Computed values

HSEsol gives La2ZnO4 (Cmce) a calculated minimum direct band gap of 3.16 eV, a density of 7.10 g/cm³ and an E_compound − E_competing phases of 62 meV/atom.